Computed values

Sr-Ru-Ga compound Sr₂RuGa (R3m, rhombohedral), under biaxial strain of +1.5% in the (0001) plane, other dimensions fixed
functional: DFT (r2SCAN)
remark: without LO-TO splitting
highest optical phonon frequency at Γ: 226 1/cm

CsLiI2 (P4/nmm)
functional: DFT (PBEsol)
remark: without LO-TO splitting
highest optical phonon frequency at Γ: 328 1/cm

KZn₄P₂As (P4/mmm, tetragonal)
functional: DFT (PBEsol)
remark: without LO-TO splitting
highest optical phonon frequency at Γ: 311 1/cm

CaZn2In (P4/mmm)
functional: DFT (PBEsol)
remark: without LO-TO splitting
highest optical phonon frequency at Γ: 214 1/cm

Mg-Co-Sn compound Mg₂CoSn (P6₃/mmc, hexagonal), under uniaxial strain of -2% in the [112̄0] direction
functional: DFT (r2SCAN)
remark: without LO-TO splitting
highest optical phonon frequency at Γ: 295 1/cm

BaAs (C2/m)
functional: DFT (PBEsol)
remark: without LO-TO splitting
highest optical phonon frequency at Γ: 235 1/cm

potassium lithium fluoride KLi₂F₃ (Immm, orthorhombic)
functional: DFT (r2SCAN)
remark: without LO-TO splitting
highest optical phonon frequency at Γ: 490 1/cm

Ga2Al2N3As (P3m1), at 5 GPa
functional: DFT (PBEsol)
remark: without LO-TO splitting
highest optical phonon frequency at Γ: 691 1/cm

In4S5Te (C2/m)
functional: PET-OMAD-S (machine-learned potential)
remark: without LO-TO splitting
highest optical phonon frequency at Γ: 329 1/cm

Mg2Zn2SeTe3 (P-4m2)
functional: MACE-MPA-0 (machine-learned potential)
remark: without LO-TO splitting
highest optical phonon frequency at Γ: 275 1/cm

LaAlBr6 (Fm-3m)
functional: AM05
remark: without LO-TO splitting
highest optical phonon frequency at Γ: 268 1/cm

gold antimonide AuSb₂ (Pnnm, orthorhombic)
functional: PET-OMAD-S (machine-learned potential)
remark: without LO-TO splitting
highest optical phonon frequency at Γ: 165 1/cm

barium tantalum nitride BaTaN₂ (R3̄m, rhombohedral)
functional: HISS
remark: without LO-TO splitting
highest optical phonon frequency at Γ: 581 1/cm

sodium aluminum sulfide NaAlS₂ (C2/c, monoclinic), same cell size and shape as InAlS₂
functional: MACE-MPA-0 (machine-learned potential)
remark: without LO-TO splitting
highest optical phonon frequency at Γ: 466 1/cm

calcium iron ruthenium germanide CaFeRuGe₂ (I4̄m2, tetragonal)
functional: HISS
remark: without LO-TO splitting
highest optical phonon frequency at Γ: 263 1/cm

barium strontium oxide Ba₂SrO₃ (P3̄m1, trigonal)
functional: DFT (r2SCAN)
remark: without LO-TO splitting
highest optical phonon frequency at Γ: 414 1/cm

NbPdGe (P63/mmc)
functional: hybrid DFT (HSE06)
remark: without LO-TO splitting
highest optical phonon frequency at Γ: 247 1/cm

Mg-Zn-Cu compound Mg₂ZnCu₃ (R3̄m, rhombohedral)
functional: hybrid DFT (HSE06)
remark: without LO-TO splitting
highest optical phonon frequency at Γ: 285 1/cm

barium calcium tin sulfide Ba₃Ca₂SnS₆ (C2, monoclinic), same cell size and shape as Ba₃Pb₂SnS₆
functional: DFT (r2SCAN)
remark: without LO-TO splitting
highest optical phonon frequency at Γ: 244 1/cm

mercury cadmium zinc telluride Hg₂CdZnTe₄ (I4̄, tetragonal)
functional: DFT (r2SCAN)
remark: without LO-TO splitting
highest optical phonon frequency at Γ: 170 1/cm

BaMgC₂O₆ (R3̄, rhombohedral), same cell size and shape as SrMgC₂O₆
functional: DFT (r2SCAN)
remark: without LO-TO splitting
highest optical phonon frequency at Γ: 1502 1/cm

SrAg2S2 (I41/amd)
functional: DFT (r2SCAN)
remark: without LO-TO splitting
highest optical phonon frequency at Γ: 339 1/cm

Ta2WCo (Fm-3m)
functional: hybrid DFT (HSE06)
remark: without LO-TO splitting
highest optical phonon frequency at Γ: 212 1/cm

hafnium selenide Hf₃Se₂ (I4/mmm, tetragonal), under uniaxial strain of +1% in the [110] direction
functional: r²SCAN+D3(BJ)
remark: without LO-TO splitting
highest optical phonon frequency at Γ: 201 1/cm